Calculated properties

* single Sn_ad on bare, dimerized Si(100) (buckled, p(2×2)): DFT (PBEsol) (remark: the same calculation in r2SCAN+rVV10 missed its lab check on barriers; probably depends on the cell's size; assumes that the spin changes freely along the path) E$_d$ (hopping, second easiest direction) 0.526 eV
* a-InGaZnO$_4$ surface at a coverage of 6.9 OH/nm², band of the Ga-O stretch of OH bonded to Ga (one mode per cell) at the reacting site before the step O-SiH3* + H2O → O-SiH2(OH)* + H2 (earlier: SiH3(NiPr2) binds at O-H and loses NiPr2 as HNiPr2), computational cell 1.2 nm² in area: r2SCAN+rVV10 (remark: such values missed their lab check in r2SCAN+rVV10; one small patch, and a learned potential made the glass) ω$_{harm}$ 621 cm-1
* ZrHfO$_4$ (space group Pc), Si replacing Hf (SiHf), μ$_{tot}$(q = -1) = 1 μB, μ$_{tot}$(q = -2) = 0 μB: HSE06 hybrid DFT (remark: the host also self-traps holes; such values missed their lab check) spectral width of the emission at T = 0 K (h⁺ capture, initial q = -2) 0.62 eV
* gaseous Ni(SiHCl2)(tmeda)Cl, tmeda: tetramethylethylenediamine: PBE0-D3(BJ)//ωB97X-D3(BJ) singlet–triplet gap (E$_T$ − E$_S$) 5.2 kJ mol⁻¹
* dissociation of adsorbed WOF$_4$ into adsorbed WOF$_3$ and F on O-covered, Si-terminated tetragonal WSi$_2$(112) (12.1 O nm⁻²), slab area 1.24 × 10⁻¹⁴ cm² per cell: RPBE//rev-vdW-DF2 (remark: the barrier may be too high, as the path starts above the reactants' lowest state; the surface itself rearranges; the layer rearranges into a higher form than its reference, and a lower one may exist; may include a further rebuilding of the surface; DFT didn't follow the whole path; an earlier saddle may be higher; the clean surface's value is doubtful) change in transition-state energy from the clean surface, with both energies relative to the gas 1.09 eV
* periodic anatase TiO$_2$/SnO$_2$ (100) heterostructure, 3 and 1 cation planes in turn, stress-free, space group Pmma, the ideal anatase cell's axes: DFT-LDA (remark: the same calculation in r2SCAN+rVV10 missed its lab check) soft phonon frequency for polarization along a 140 cm-1, soft-mode frequency along the b axis 43 cm-1, soft-mode wavenumber along c 314 cm-1, ratio of the soft-mode dielectric strength to the ionic permittivity along a 0.44, soft-mode fraction of the ionic dielectric constant along b 0.15, soft-mode share of the c-axis lattice permittivity 0.49
* clean Pt(111), Cl atom (in Cl4W; bonded to W; one of 3 alike) of the adsorbed product of the step WCl5 → WCl4* + Cl*, θ = 0.94 nm⁻²: r2SCAN ΔSCF on r2SCAN+rVV10 geometries (remark: its lab check passed, but had no case like this; the program warned about the relaxation's electronic state; the product may have lower forms) Cl 2p3/2 core-level binding energy (CLBE, Fermi-level reference, aligned to one measured peak) 198.01 eV
* TS1 for aqueous H$_3$PO$_4$-assisted Ge–Si hydrolysis of the SiGe model cluster GeH$_2$(OH)-SiH$_3$, 3 further explicit waters, etchant at 1 mol/L, direct path with no adduct; at this point: Ge-O forms, Ge-Si breaks and H transfer: B3LYP-D4/C-PCM Ge–Si distance to the leaving group 3.349 angstrom, absolute value of the imaginary frequency 74 cm-1, length of the forming Ge–O bond 1.850 angstrom, attack angle relative to the bond to the leaving group 173 °